Computed values

Task: estimate the DD-RSH-CAM result for Ge on S's site in zinc-blende ZnS (F-43m) (remark: this charge state isn't settled).
Answer: nearest-neighbor Ge-S distance (charge state +4) 2.39 Å, Δr(Ge) from the lattice site, q = +4 1.86 Å, nearest-neighbor Ge-Zn distance (charge state +1) 2.61 Å, Δr(Ge) from the lattice site, q = +1 0.02 Å, nearest-neighbor Ge-Zn distance (charge state 0) 2.39 Å and Δr(Ge) from the lattice site, q = 0 0.09 Å